First-principles data

formula & symmetry & case & method & remark & result \\
\hline
clean NiSi(010) slab (Miller indices referred to the Pnma cell with b shortest) & - & Cl atom (bonded to Ge) of intact adsorbed GeCl4, coverage = 0.89/nm2 & r2SCAN on r2SCAN+rVV10 geometries & the thin slab distorts; the surface is metastable, as it has a lower form; partly dissociated, with a bond stretched by over 18%; at best metastable, as a reacted form is lower & Cl Bader charge (ground state) -0.49 e \\
monoclinic HfO2 & P21/c & Sn on Hf's site next to Zr on Hf's site, charge -2, atom: Zr with 7 O at 1.98 to 2.28 Å, part of the defect & r²SCAN & - & net Bader charge on Zr in the ground state 2.62 e \\
θ-alumina & C2/m, #12 & Hf on the Al site next to an Al-site vacancy, charge 0, spin 1, on the Al site with 4 O at a mean 1.77 Å and the Al site with 4 O at a mean 1.77 Å, about Cs symmetry, nucleus: O with 3 Al at 1.77 to 1.89 Å, 2.49 Å from the atom with the most spin, mean of 2 alike & HSE & the ground state is unsure & p-orbital spin population in the atom's PAW sphere 0.085 electrons \\
a single W adatom on Pt(100) & - & - & RPBE & the same calculation in r2SCAN+rVV10 missed its lab check on metal adatoms; the adatom is metastable, as it's lower once it enters or rearranges the surface & adsorption energy relative to the free atom (negative = bound) -7.151 eV \\
reduced-density amorphous InGaZnO4 (ρ = 5.53 g cm⁻³) & - & In atom (neighbours O at 2.12, 2.14, 2.16, 2.17 and 2.32 Å; nearest metal Zn at 3.07 Å; 5.14 Å from the defect) at an O vacancy with one H 2.6 Å away (charge 0; as H on metal; the missing O was bonded to 4 In; the metals nearest to the vacant site are In at 2.1 Å, In at 2.2 Å, In at 2.6 Å, In at 2.7 Å and Ga at 3.6 Å) & LAK on r2SCAN geometries & not checked against measurements; a learned potential made the glass; the isotropic part lacks core polarization; this form is never the stable one in HSE06 & A_iso(¹¹⁵In) 8.2 MHz; principal value of A(¹¹⁵In) with the smallest magnitude 7.6 MHz; ¹¹⁵In hyperfine interaction along the principal axis of second-strongest coupling 7.9 MHz; ¹¹⁵In hyperfine interaction along the principal axis of strongest coupling 9.1 MHz \\
AlN(10-10) with one OH on each surface Al atom and one H on each surface N atom & - & In atom (in C2H6In; bonded to 2 C, and to 2 O of the surface) of the adsorbed product of the step O-H* + InMe3 → O-InMe2* + CH4, coverage = 1.08/nm2 & r2SCAN ΔSCF on r2SCAN+rVV10 geometries & its lab check passed, but had no case like this; the surface is metastable, as it has a lower form; its calibration, in a metal, may not carry over; the product may have lower forms & binding energy E_b of the indium 3d5/2 level with respect to the vacuum level of the surface without adsorbates (calibrated to one measured line) 449.25 eV \\
Ru substituting for Ni at the Σ7 (321)[-111] symmetric tilt grain boundary in CsCl-type NiAl & - & one solute atom per 0.92 nm² & r²SCAN & not checked against measurements & min E_seg vs. substitutional solute in bulk NiAl (E_seg < 0: segregation favored) -0.16 eV \\
monoclinic zirconia & P21/c, #14 & Ir on the Zr site, charge 0, spin 1/2, about C1 symmetry, nucleus: Zr with 7 O at 2.05 to 2.26 Å, 3.2 Å from the atom with the most spin & PBEsol on HSE06 geometries & hardly checked against measurements for such a metal; the isotropic part is numerically unsure by about 3 MHz; the isotropic part lacks core polarization & ⁹¹Zr isotropic hyperfine coupling constant -18.3 MHz \\
Al(CH3)3 adsorbed on Mo(321) precovered with 7.2 CH3 per nm² & - & 1.11 nm² cell & RPBE//rev-vdW-DF2 & the same calculation in rev-vdW-DF2 missed its lab check on clean surfaces; it may split as it lands; the search may have missed a lower arrangement of the layer & E_ads (negative if bound) 0.18 eV \\
c-silicon & - & substitutional Au impurity next to a substitutional Sn impurity, spin magnetic moments of 1 and 0 μB in charge states 0 and -1, respectively & HSE & such barriers missed their lab check, and real ones can be far lower & classical electron-capture energy barrier from the crossing of the configuration-coordinate curves, initial charge 0 0.15 eV; ΔE_b for e⁻ capture (Marcus), initial charge state 0 0.11 eV; Marcus barrier for hole capture in charge state -1 0.70 eV \\
amorphous InGaZnO_x (In/Ga/Zn molar ratio 1/3/6) & - & O atom (bonded to 1 Ga and 2 Zn; 3.33 Å from the defect) at an O vacancy (charge 0; the missing O was bonded to 1 Ga and 3 Zn; nearest metals Ga at 1.6 Å, Zn at 1.7 Å, Zn at 1.8 Å, Zn at 2.7 Å and Zn at 3.0 Å) & LAK on r2SCAN geometries & such values missed their lab check; a learned potential made the glass & ¹⁷O quadrupolar coupling constant C_Q 4.93 MHz \\
BN & F-43m & B on N's site, net spin 0 μB at charge +2 and 1 μB at charge +1 & HISS + one-dimensional multiphonon theory with HSE06 coupling & a lower electronic state was found; the spin is unsure; such values missed their lab check badly, and real capture can be far faster & direct multiphonon hole capture cross-section at 300 K, charge state +1 7.8e-18 cm² \\
diamond (carbon) & - & substitutional Mg impurity next to a substitutional Sn impurity, charge +1, spin 1/2, about Cs symmetry, nucleus: C with 3 C at 1.49 to 1.61 Å, 1 Mg at 1.87 Å and 1 Sn at 2.31 Å, 3.11 Å from the atom with the most spin, mean of 2 alike & HSE & - & A_iso(¹³C) 41.0 MHz; ¹³C anisotropic hyperfine parameter b (A∥ = a + 2b) 17.4 MHz; N↑ − N↓ in the atom's Voronoi cell 0.140 electrons; s contribution to the site's PAW-sphere spin magnetisation 0.009 electrons; p-orbital spin population in the atom's PAW sphere 0.094 electrons \\
amorphous In-Ga oxide (In:Ga = 1:5) & - & O atom (bonded to 3 Ga; 3.51 Å from the defect) at an O vacancy (charge 0; the missing O was bonded to 1 In and 2 Ga; nearest metals Ga at 1.4 Å, In at 1.7 Å, Ga at 2.6 Å, Ga at 3.5 Å and Ga at 3.5 Å) & r²SCAN & not checked against measurements; a learned potential made the glass; includes a lasting rearrangement of the glass; with the core hole its sign may differ & O 1s binding energy shift in the initial-state approximation, relative to the O mean in the pristine film 0.30 eV; O 1s BE shift (initial state only, same atom, defective minus pristine) -0.01 eV \\
GaSb (110) surface, otherwise clean & - & reaction CH3* + H* → CH4(g) (recombinative desorption) at two top atoms that face each other across a trough (Ga-CH3 and Sb-H), in-plane supercell area 1.58 nm² & r2SCAN+rVV10 & - & zero-point vibrational energy correction to the barrier height -0.05 eV; zero-point vibrational contribution to the energy of reaction to the separated products 0.06 eV \\
Fe/Ag(111) (single adatom, B step, triangular microfacet) & - & - & r2SCAN+rVV10 & - & nearest-neighbor Ag distance at the step foot 2.56 angstrom; Bader charge at the foot of the step 0.41 e; unsigned Hirshfeld atomic spin moment at the foot of the step 3.37 μB \\
formation of [Pb(H3SiO4)2(H2O)2] from [Pb(H3SiO4)(H2O)3]⁺ and H3SiO4⁻ in aqueous solution with loss of H2O & - & ligand, in any protonation state: silicate & ωB97M-V/SMD//B3LYP-D4 with no outer waters & this method missed its lab check; the method's mean absolute error on like measurements is 9.3 log units & log stability constant (log₁₀ K) at 25 °C 8.5; ΔG° of reaction at 25 °C -48.3 kJ/mol \\
added sulfur atom in amorphous Ta4N5 & - & in one cell, at the highest saddle of the easiest endless path, with nearby atoms N 1.96, Ta 2.40, Ta 2.46, Ta 2.47, Ta 2.76 Å away, without zero-point energy & RPBE on rescaled r2SCAN geometries & not checked against measurements; for H in metallic glasses such barriers are mostly above the measured ones; a learned potential made the glass & activation energy for permeation per atom relative to triplet S2 gas 2.62 eV \\
the aqueous oxidation of the Si-Ge bond of Si(OH)3-Ge(GeH3)3 (a cluster model of SiGe) by H2O2 & - & 3 further explicit waters, etchant at 1 mol/L, multistep oxidation & ωB97M-V/C-PCM//B3LYP-D4 & this method missed its lab check; in ωB97M-V/SMD it lies below a neighboring minimum, so is no barrier from that side & Gibbs free energy difference ΔG at 25 °C of transition state 1 (Si-O formation accompanied by H transfer) with respect to the sum of the isolated reactants 74.9 kJ/mol \\
(OH + H)/Ge(100)-(2×1) (one pair per dimer, all OH on one side of the row) & - & In atom (in C2H6In; bonded to 2 C, and to 2 O of the surface) of reacted InMe3 (split into C2H6In (on O) and CH3 (on Ge)), coverage = 0.78/nm2 & r2SCAN ΔSCF on r2SCAN+rVV10 geometries & its lab check passed, but had no case like this; its calibration, in a metal, may not carry over; other products may be lower & binding energy E_b of the indium 3d5/2 level with respect to the vacuum level of the surface without adsorbates (calibrated to one measured line) 449.57 eV \\
rhombohedral perovskite lanthanum aluminate & - & Ca on the La site next to N on the O site, most stable configuration of each charge state & r²SCAN & rough, as the host's stress is far from linear; the supercell may bias an open shell's anisotropy; depends on the cell's size; not checked against measurements & change in formation energy per unit tensile biaxial strain in the (001) plane for charge state +3 with the Fermi level at the valence band maximum -84 meV/%; lowest slope of formation energy vs. tensile strain among defect orientations, uniaxial stress along [100], charge +3, Fermi level at the valence band maximum -59 meV/%; upper limit over orientations of the formation energy vs. tensile strain slope, uniaxial stress along [100], charge +3, Fermi energy at the valence band edge 23 meV/% \\
amorphous SiO2 with 1.4 free OH per nm² & - & one impact of a neutral 50 eV Ar atom, incident at 55° from the normal, on a line that passes 1.36 Å from O 3.6 Å below the top and 1.60 Å from O 4.2 Å below the top, slab at 0 K, depths below the host's highest atom, negative above it & r2SCAN molecular dynamics & the total energy wasn't well conserved; one trajectory, not a mean; a learned potential made the glass & ΔE_pot at 508.3 fs 12.23 eV \\
wurtzite GaN & P63mc & Re on Ga's site, charge +3, spin 1/2, about Cs symmetry & DD-PBE0 on HSE06 geometries & - & N↑ − N↓ summed over all Ga atoms 0.10 electrons; N↑ − N↓ summed over all N atoms 0.26 electrons; N↑ − N↓ summed over all Re atoms 0.64 electrons \\
amorphous InGaZnO_x (In/Ga/Zn molar ratio 2/1/1) & - & O atom (of those within 4 Å) whose 1s level changes most at an O vacancy (charge +2) & r²SCAN & such values missed their lab check; a learned potential made the glass; some sites aren't minima in HSE06; some sites include a lasting rearrangement of the glass & mean absolute nuclear quadrupole coupling constant C_Q of oxygen-17 across 34 sites 3.49 MHz; ¹⁷O NMR quadrupolar coupling magnitude abs(C_Q), lowest of 34 sites 0.41 MHz; ¹⁷O NMR quadrupolar coupling magnitude abs(C_Q), highest of 34 sites 6.45 MHz; 1σ scatter of absolute ¹⁷O C_Q values over 34 sites 1.44 MHz; mean absolute ¹⁷O NQCC (C_Q) for the 4 sites with a first coordination shell of 2 In and 1 Ga 5.15 MHz; mean absolute value of C_Q(O-17) over the 4 sites bonded to 2 In, 1 Ga plus 1 Zn 2.85 MHz \\
monolayer of MoS2 with S replaced by F at 2.9 per nm² & - & recoil ejection of MoF from the surface, single trajectory, E_recoil = 11.29 eV, MoF with its bridging ligands kicked collectively along the outward normal, 3 Mo–S + 2 Mo–F + 1 F–Mo bonds to the surface, Mo depth 1.51 Å below the top atom, cell area 1.40 nm², 0 K & r2SCAN molecular dynamics & - & ΔE_pot at 133.88 fs 7.09 eV; ΔE_pot at 164.79 fs 7.03 eV; ΔE_pot at 193.4 fs 6.90 eV; ΔE_pot at 231.2 fs 7.20 eV; ΔE_pot at 267.16 fs 7.90 eV \\
AlH2(iPr-amd) adsorbed on Co(0001) & - & iPr-amd: N,N'-diisopropylacetamidinate & detailed balance with unit sticking on r2SCAN+rVV10//rev-vdW-DF2 & the same calculation in rev-vdW-DF2 missed its lab check on binding energies & log10 of the desorption rate constant in s⁻¹ at 300 °C -1.0; log10 of the desorption rate constant in s⁻¹ at 400 °C 2.0 \\
amorphous In-Ga-Zn oxide (In:Ga:Zn = 2:1:3) & - & Zn atom (bonded to 4 O; 3.33 Å from the defect) at an O vacancy with one H 3.7 Å away (charge +1; as H on metal; the missing O was bonded to 3 In and 2 Zn; the metals nearest to the vacant site are Zn at 2.2 Å, In at 2.2 Å, In at 2.3 Å, In at 2.5 Å and Zn at 2.5 Å) & HSE06 on r2SCAN geometries & such values missed their lab check; a learned potential made the glass & C_Q (e²qQ/h) of ⁶⁷Zn 16.8 MHz \\
vapor-phase conversion of MoO2I2 and SiCl4 into MoO2ClI and SiCl3I by exchange of ligands & - & - & PW6B95-D3(BJ)//ωB97X-D3(BJ) & not checked against measurements & heat of reaction ΔH at 298 K 21.7 kJ/mol \\
zinc-blende ZnS(110) with one H2S per top-layer Zn, one third dissociated to SH + H & - & surface S atom (bonded to 2 H and Zn; donating an H bond to Cl, donating an H bond to S; level with the adsorbate-free surface's top heavy atom) beside reacted HCl (split into Cl (on Zn) and H (on S)), coverage = 0.82/nm2 & r2SCAN+rVV10 & the surface is metastable, as it has a lower form; other products may be lower & length of the shortest sulfur–hydrogen bond 1.36 angstrom; maximum bond distance r_max(S–H) 1.39 angstrom; S–Zn bond length 2.43 angstrom; r(H···S) as hydrogen-bond donor 2.62 angstrom; r(H···Cl) as hydrogen-bond donor 2.11 angstrom \\
HfSSe (S-Hf-Se from the bottom) on ZrS2 bilayer midway between AbC AcB and AbC BaC stacking & - & stacking sequence read from the bottom up, capital letters denote anions, lattice-matched by strain & r2SCAN+rVV10 & not checked against measurements & total energy relative to the AbC AcB stacking 12.67 meV per unit cell; vdW gap d_vdW (atomic plane to atomic plane) 3.161 angstrom; potential step (top vacuum minus bottom vacuum) -26.6 mV \\
rutile TiO2 & P42/mnm & Hg on Ti's site, net spin 0 μB at charge +2 and 1 μB at charge +1 & r²SCAN & one charge is never the lowest (negative U); depends on the cell's size; the host also self-traps holes; such barriers missed their lab check, and real ones can be far lower & classical barrier to hole trapping by the defect in charge state +1, from configuration-coordinate curves 0.04 eV; Marcus barrier for hole capture in charge state +1 0.04 eV \\
amorphous Ga-Zn-O with Ga:Zn = 1:5 & - & Zn atom (bonded to 3 O; to 4 O without the defect; 2.61 Å from the defect) at an O vacancy holding one H (charge +1; as H on metal; the missing O was bonded to 2 Ga and 1 Zn; nearest metals Ga at 1.9 Å, Ga at 2.0 Å, Zn at 2.6 Å, Zn at 3.0 Å and Zn at 3.4 Å) & LAK on r2SCAN geometries & such values missed their lab check; a learned potential made the glass & C_Q (e²qQ/h) of ⁶⁷Zn 49.0 MHz \\